First-principles data

[r2SCAN+rVV10] a-HfO2 slab with 6.7 surface OH per nm², reaction benzotriazole → C6H4N3* + H* (by N-H scission), 1.19 nm² cell (remark: one patch of a glass that a learned potential made): QTAIM charge of the reacting Hf atom at the transition state = 2.73 e, QTAIM charge of the reacting O atom at the transition state = -1.25 e, QTAIM charge of the reacting H atom at the transition state = 0.60 e